First-principles data

(101) surface of α-cristobalite SiO2 with 4.9 Q³ silanols per nm², reaction O-ZnCl* + H2O → O-Zn(OH)* + HCl (co-reactant's ligand exchange; following O-H* + ZnCl2 → O-ZnCl* + HCl; the grafted Zn is bonded to one O and one OH of the surface), cell area 1.63 nm² by HSE06-D3(BJ)//r2SCAN+rVV10 with a ωB97M-V cluster correction (remark: r2SCAN+rVV10 missed its lab check on barriers) -> barrier height ΔE‡ referenced to the adsorbed reactant state 1.72 eV, transition-state energy relative to the separated reactants 0.71 eV, activation barrier for the reverse reaction, starting from the adsorbed products 0.18 eV, overall Ea (max. rise from any state to a later state, incl. desorption) 1.93 eV
monoclinic HfO2, iron in an interstitial position, μ_tot(q = +2) = 4 μB, μ_tot(q = +1) = 3 μB by HISS (remark: the host also self-traps holes; such barriers missed their lab check, and real ones can be far lower) -> hole capture barrier Eb (classical, CCD, initial charge state q = +1) 2.32 eV, Marcus-theory energy barrier to hole capture, initial charge +1 2.36 eV
hydroxylated (0001) surface of α-Al2O3 with a bridging OH density of 15.3 nm⁻², reaction (O)2AlMe* + H2O → (O)2Al(OH)* + CH4 (co-reactant's ligand exchange; following O-H* + AlMe3 → O-AlMe2* + CH4 and then O-H* + O-AlMe2* → (O)2AlMe* + CH4; the grafted Al is bonded to two O and one OH of the surface), 1.37 nm² supercell by r2SCAN+rVV10 (remark: not checked against measurements) -> E_ads before reaction (negative = bound) -0.70 eV, reaction energy from separated reactants to separated products -1.56 eV, reaction energy ΔE, separated reactants → adsorbed products (before desorption) -1.75 eV, energy needed to release the adsorbed product into the gas phase 0.19 eV